Calculated properties

Compound & System & Theory & Shortest nonbonded distance from adsorbate C to surface Cu [Å] \\
\hline
OsCp2 adsorbed on bare Cu(111) & molecular adsorption, coverage 1.14 nm⁻² & r²SCAN+rVV10 & 2.84 \\